First-principles data

Compound  System  Theory  Remark  Result
clean monoclinic HfO2(-111) surface  C atom (bonded to 3 H and N, and to Hf of the surface) of intact adsorbed ZrCp(NMe2)3, coverage 0.76 per nm²  r2SCAN ΔSCF on r2SCAN+rVV10 geometries  its lab check passed, but had no case like this  core-level C 1s binding energy (from the vacuum level of the adsorbate-free surface, calibrated to one measured line) 290.95 eV
bare (111)-oriented iridium surface  C atom (bonded to 3 H and Al; C-Al 1.98 Å) of intact adsorbed AlHMe2, coverage 0.98 per nm²  PBEsol ΔSCF on r2SCAN+rVV10 geometries  its lab check passed, but had no case like this; at best metastable, as a reacted form is lower  core-level C 1s binding energy (from the Fermi level, calibrated to one measured line) 283.06 eV
bare (0001)-oriented ruthenium surface  C atom (bonded to O and Cr; one of 3 alike) of intact adsorbed Cr(CO)6, coverage 0.99 per nm²  PBEsol ΔSCF on r2SCAN+rVV10 geometries  its lab check passed, but had no case like this; at best metastable, as a reacted form is lower  core-level C 1s binding energy (from the Fermi level, calibrated to one measured line) 286.13 eV
OH-terminated α-cristobalite SiO2(101) bearing 4.9 single Si–OH groups per square nanometer  C atom (in a molecule with no bond to the surface; bonded to 3 C and Ir) of intact adsorbed (1,5-cyclooctadiene)(ethylcyclopentadienyl)iridium, coverage 0.61 per nm²  r2SCAN ΔSCF on r2SCAN+rVV10 geometries  its lab check passed, but had no case like this  core-level C 1s binding energy (from the vacuum level of the adsorbate-free surface, calibrated to one measured line) 290.39 eV